1. F on O's site in amorphous In-Zn oxide (In:Zn = 5:1), at an O site originally bonded to In at 2.10 Å, In at 2.11 Å, In at 2.15 Å, Fermi level at the conduction band minimum, against ½F2 and ½O2: r2SCAN (remark: a learned potential made the glass; not checked against measurements; one site in one model; may include the glass's own relaxation) formation energy (charge +1) -1.77 eV
2. bare monoclinic ZrO2(-111), ordered monolayer of the carboxylic acid C7H6O2 (R-COOH → RCOO* + H*, R = phenyl, H* on a surface anion): BEEF-vdW on rev-vdW-DF2 geometries (remark: not checked against measurements; a small difference, which magnifies errors) reaction energy per added molecule (on going from 2.25 to 4.51 per nm², negative if favourable) -1.5 eV
3. TiSi$_2$ (titanium disilicide) (Fddd, orthorhombic), C$_\text{Si}$, a shortest, b intermediate, c longest: PBEsol + defect scattering theory (remark: not checked against measurements; another form has nearly the same energy) residual resistivity in the dilute limit (averaged over directions) 7.46 μΩ cm per at.%
4. hydroxylated α-Al2O3(0001), with 15.3 bridging OH per nm², band of the symmetric Si-C stretch of CH3 bonded to Si (mixed with the skeletal bend at Al bonded to six O; one mode per cell) at the reacting site after the step O-H* + SiMe3Cl → O-SiMe3* + HCl, 1.4 nm² cell: r²SCAN+rVV10 (remark: not checked against measurements; the product may have lower forms; less sure, as it couples to atoms that were held) infrared intensity (per cell, field normal to the surface) 28 km/mol